Simulation summary

Formula; Space group; Case; Functional; Calculated band gap [eV]
Ga5In2As6Sb; #160; -; r2SCAN; 0.00
ordered ZnS0.75Te0.25; #160; at 2 GPa; PBE0; 1.90